GGA-PBEsol predicts that rhombohedral Ba2BiI (10-10) (R-3m) (13.1 Å film) has a work function Φ of 3.09 eV.
PET-OMat-S (machine-learned potential) predicts that triclinic Ru2Al11Pb (P1) (far pair) has a pair interaction energy E_int (negative values indicate attraction) of -0.069 eV.